First-principles data

| crystal | system | method | remark | log10 of the net rate per site in s⁻¹, ignoring competing reactions (150 °C) | log10 of the net rate per site in s⁻¹, ignoring competing reactions (250 °C) | log10 of the net rate per site in s⁻¹, ignoring competing reactions (350 °C) | log10 of the net rate per site in s⁻¹, ignoring competing reactions (450 °C) |
|---|---|---|---|---|---|---|---|
| amorphous Al2O3 with 7.2 OH per nm² | reaction Hf(OiPr)4 → Hf(OiPr)3* + OiPr* (Hf(OiPr)4 = tetraisopropoxohafnium), 2.22 nm² cell, gas at 10 Pa | transition-state theory on HSE06-D3(BJ)//r2SCAN+rVV10 | r2SCAN+rVV10 missed its lab check on sticking probabilities; a higher saddle may lie on the way; an unconfirmed saddle; includes a surface proton's move; one patch of a glass that a learned potential made; other bonds change too; the product can fall back, so it assumes a further step that takes 1 s; the saddle may be that of another motion; the slab has a lower form; with estimated vibrations | 1.6 | 1.3 | 1.1 | 0.4 |